According to r2SCAN ΔSCF on r2SCAN+rVV10 geometries, an F atom (bonded to B) of intact adsorbed BF3 on bare monoclinic ZrO2(-111) (coverage 0.75 per nm²) (remark: its lab check passed, but had no case like this) has a F 1s binding energy (referenced to the vacuum level of the adsorbate-free surface, calibrated to one measured line) of 691.05 eV. At the r2SCAN ΔSCF on r2SCAN+rVV10 geometries level, an F atom (bonded to Si, and to Si of the surface; one of 2 alike) of intact adsorbed SiF4 on adsorbate-free β-Si3N4(0001) (coverage 0.67 per nm²) (remark: its lab check passed, but had no case like this; the surface is metastable, as it has a lower form; partly dissociated, with a bond stretched by over 18%; at best metastable, as a reacted form is lower) shows a F 1s binding energy (referenced to the vacuum level of the adsorbate-free surface, calibrated to one measured line) of 693.57 eV.